CH3CHCHCH2(ads) → CH2CHCHCH2(ads) + H(ads) on the Ru(10-15) surface | RPBE//rev-vdW-DF2 | transition-state energy relative to the adsorbed reactant 0.19 eV
BH2F(ads) → BHF(ads) + H(ads) on the Mo(111) surface | optB88-vdW//rev-vdW-DF2 (remark: the same calculation in rev-vdW-DF2 missed its lab check) | transition-state energy relative to the adsorbed reactant 0.26 eV | transition-state energy relative to the gas-phase reactant -1.55 eV